{"formula": "KGdTe4", "sg": "P4/nbm", "xc": "r2SCAN+rVV10", "Néel temperature T_N [K]": 2.9, "mean-field transition temperature T_MF [K]": 7.5, "paramagnetic Curie–Weiss temperature [K]": -16, "width of the magnon spectrum [meV]": 0.86, "maximum spin wave speed c_max [km s⁻¹]": 0.63}